Computed values

## amorphous InGaZnO4 of low density (4.75 g/cm³), H atom (of a hydroxyl; nearest O at 0.982 and 1.80 Å; its O has Ga at 1.96 Å (which has 4 O), In at 2.20 Å (6 O), In at 2.49 Å (6 O)) at interstitial H (charge +1; as a hydroxyl; nearest metals Zn at 2.4 Å, Ga at 2.5 Å, Ga at 2.6 Å, In at 2.8 Å and In at 3.0 Å)
r2SCAN results
remark: such values missed their lab check, which had only other elements; a learned potential made the glass; includes a lasting rearrangement of the glass
²H QCC (C_Q): 0.236 MHz
η_Q: 0.06